First-principles data

Q: What does r²SCAN give for Zn$_2$GeS$_4$ [I$\bar{4}$2m] (at 600 kelvin)?
A: The frequency below which heat is carried (50%) is 47 cm-1 and the frequency below which heat is carried (90%) is 78 cm-1.

Q: What does r²SCAN give for SnCrPtO$_6$ [P4$_2$nm] (at 300 kelvin)?
A: The frequency below which heat is carried (50%) is 78 cm-1 and the frequency below which heat is carried (90%) is 159 cm-1.

Task: estimate the r²SCAN result for WLa$_2$O$_6$ [P2$_1$2$_1$2$_1$] (at 300 kelvin).
Answer: frequency below which heat is carried (50%) 41 cm-1 and frequency below which heat is carried (90%) 102 cm-1

Task: estimate the r²SCAN result for TiMnNa$_2$S$_4$ [P2/m] (at 300 kelvin).
Answer: frequency below which heat is carried (50%) 67 cm-1 and frequency below which heat is carried (90%) 185 cm-1

Task: estimate the r²SCAN result for Y$_6$TeO$_{12}$ [R$\bar{3}$] (at 300 kelvin).
Answer: frequency below which heat is carried (50%) 70 cm-1 and frequency below which heat is carried (90%) 156 cm-1

Task: estimate the r2SCAN+U result for MnAl2O4 spinel [Fd-3m] (at 600 K).
Answer: frequency below which heat is carried (50%) 108 cm-1 and frequency below which heat is carried (90%) 342 cm-1

Task: estimate the r²SCAN result for Bi$_2$Pt$_4$Ti$_3$Sb$_2$ [I$\bar{4}$2m] (at 300 kelvin).
Answer: frequency below which heat is carried (50%) 37 cm-1 and frequency below which heat is carried (90%) 79 cm-1

Q: What does r2SCAN+U give for NbMnO$_4$ [C2/m] (at 600 kelvin)?
A: The frequency below which heat is carried (50%) is 69 cm-1 and the frequency below which heat is carried (90%) is 300 cm-1.

Task: estimate the r2SCAN+rVV10 result for defect chalcopyrite HgGa2Se4 [I-4] (at 600 K).
Answer: frequency below which heat is carried (50%) 23 cm-1 and frequency below which heat is carried (90%) 71 cm-1

Task: estimate the r2SCAN+rVV10 result for InTe [R-3m] (at 300 K).
Answer: frequency below which heat is carried (50%) 31 cm-1 and frequency below which heat is carried (90%) 58 cm-1

Task: estimate the r²SCAN result for swedenborgite (Be$_4$NaSbO$_7$) (at 300 kelvin).
Answer: frequency below which heat is carried (50%) 92 cm-1 and frequency below which heat is carried (90%) 409 cm-1

Q: What does r²SCAN give for Y$_2$VO$_8$As [I$\bar{4}$m2] (at 300 kelvin)?
A: The frequency below which heat is carried (50%) is 75 cm-1 and the frequency below which heat is carried (90%) is 191 cm-1.

Task: estimate the r2SCAN+U result for barium cobalt vanadate [I4$_1$/acd] (at 600 kelvin).
Answer: frequency below which heat is carried (50%) 50 cm-1 and frequency below which heat is carried (90%) 234 cm-1

Task: estimate the r²SCAN result for AlScCO [P6$_3$mc] (at 300 kelvin).
Answer: frequency below which heat is carried (50%) 134 cm-1 and frequency below which heat is carried (90%) 298 cm-1

Q: What does r2SCAN+rVV10 give for Hg$_2$As$_3$Br [C2/c] (at 600 kelvin)?
A: The frequency below which heat is carried (50%) is 24 cm-1 and the frequency below which heat is carried (90%) is 170 cm-1.

Task: estimate the r²SCAN result for gold oxychloride [R$\bar{3}$] (at 300 kelvin).
Answer: frequency below which heat is carried (50%) 29 cm-1 and frequency below which heat is carried (90%) 73 cm-1

Task: estimate the r2SCAN+rVV10 result for MgSb [Pbca] (at 300 K).
Answer: frequency below which heat is carried (50%) 30 cm-1 and frequency below which heat is carried (90%) 83 cm-1

Task: estimate the r²SCAN result for TiSrGe$_2$O$_7$ [C2] (at 600 kelvin).
Answer: frequency below which heat is carried (50%) 76 cm-1 and frequency below which heat is carried (90%) 324 cm-1

Q: What does r2SCAN+U give for TiMnGeO6 [P42nm, #102] (at 300 K)?
A: The frequency below which heat is carried (50%) is 102 cm-1 and the frequency below which heat is carried (90%) is 272 cm-1.

Q: What does r2SCAN+U give for hematite (iron(III) oxide) (at 600 kelvin)?
A: The frequency below which heat is carried (50%) is 86 cm-1 and the frequency below which heat is carried (90%) is 241 cm-1.

Task: estimate the r²SCAN result for LiKSe [P4/nmm] (at 300 kelvin).
Answer: frequency below which heat is carried (50%) 71 cm-1 and frequency below which heat is carried (90%) 122 cm-1

Task: estimate the r2SCAN+rVV10 result for BiZnSr2As [P21/m, #11] (at 300 K).
Answer: frequency below which heat is carried (50%) 30 cm-1 and frequency below which heat is carried (90%) 81 cm-1

Task: estimate the r2SCAN+rVV10 result for RbI3 [Pnma] (at 300 K).
Answer: frequency below which heat is carried (50%) 19 cm-1 and frequency below which heat is carried (90%) 52 cm-1

Task: estimate the r²SCAN result for ZrMgY$_2$O$_6$ [P2$_1$/c] (at 600 kelvin).
Answer: frequency below which heat is carried (50%) 64 cm-1 and frequency below which heat is carried (90%) 302 cm-1